Formula	Space group	Case	Functional	Remark	Aluminum-27 nuclear quadrupole coupling eQV_zz/h [MHz]	net spin within the atom's Voronoi cell [electrons]
theta-Al2O3	C2/m	F on O's site next to Mg on Al's site, charge +1, spin 1/2, on the O site with 3 Al at a mean 1.83 Å and the Al site with 6 O at a mean 1.93 Å, about C1 symmetry, nucleus: Al with 6 O at 1.87 to 1.98 Å, 1.98 Å from the atom with the most spin	PBEsol on HSE06 geometries	HSE06, which gave the structure, may spread the hole too far	3.07	-0.004
w-aluminum nitride	-	N_i–N_i complex, charge +1, spin 1/2, about C1 symmetry, nucleus: Al with 4 N at 1.87 to 1.88 Å, 2.76 Å from the atom with the most spin	DD-PBE0 on HSE06 geometries	-	4.95	0.011